First-principles data

- layered hexagonal (held flat) GaN with Nd on 25% of the cation sites, stress-free, one quasi-random Ga36Nd12N48 cell: PBEsol (remark: not checked against measurements) ΔE vs. wurtzite (B4) 333.9 meV per formula unit
- zinc blende ZnS, stress-free: PBEsol (remark: not checked against measurements) ΔE vs. wurtzite (B4) -5.6 meV per formula unit